Calculated properties

At the r2SCAN meta-GGA level, hexaindium heptasulfide (In<sub>6</sub>S<sub>7</sub>) (P2<sub>1</sub>/m) shows a CBM effective mass of 0.43 mₑ.

According to r2SCAN meta-GGA, wolframite-type gallium orthotantalate has a CBM effective mass of 1.00 mₑ.

At the r2SCAN meta-GGA level, Li<sub>2</sub>Ga<sub>2</sub>Se<sub>3</sub>S (C2) shows a CBM effective mass of 0.32 mₑ.

At the r2SCAN+rVV10 level, Tl2BrCl (P4/mmm) shows a CBM effective mass of 0.37 mₑ.

According to r2SCAN meta-GGA, AgAsOF<sub>4</sub> (P2<sub>1</sub>/c) has a CBM effective mass of 0.51 mₑ.

According to r2SCAN+rVV10, AuGaSe<sub>2</sub> (P4<sub>2</sub>/m) has a CBM effective mass of 0.78 mₑ.

At the r2SCAN+rVV10 level, α-titanium nitride bromide (Pmmn) shows a CBM effective mass of 0.42 mₑ.

According to r2SCAN meta-GGA, Tl<sub>2</sub>(IO<sub>3</sub>)<sub>3</sub> (P-1) has a CBM effective mass of 1.60 mₑ.

At the r2SCAN+rVV10 level, C<sub>12</sub>H<sub>10</sub>ClF<sub>3</sub>O<sub>3</sub> (P-1) shows a CBM effective mass of 24.00 mₑ.

According to r2SCAN+U+rVV10, KTiSn<sub>2</sub>Cl<sub>8</sub> (P2/m) has a CBM effective mass of 2.40 mₑ.

According to r2SCAN meta-GGA, half-Heusler lithium zinc phosphide has a CBM effective mass of 0.33 mₑ.

At the r2SCAN meta-GGA level, Ba<sub>3</sub>Tm<sub>2</sub>O<sub>5</sub>Cl<sub>2</sub> (I4/mmm) shows a CBM effective mass of 0.57 mₑ.

At the r2SCAN+rVV10 level, CsYCoSe3 (Cmcm) shows a CBM effective mass of 3.00 mₑ.

According to r2SCAN meta-GGA, Ba<sub>6</sub>Y<sub>2</sub>W<sub>3</sub>O<sub>18</sub> (R-3m) has a CBM effective mass of 1.80 mₑ.

At the r2SCAN meta-GGA level, AgInZrS<sub>4</sub> (Imma) shows a CBM effective mass of 0.46 mₑ.

At the r2SCAN meta-GGA level, CuVO<sub>3</sub>F (P-1) shows a CBM effective mass of 3.20 mₑ.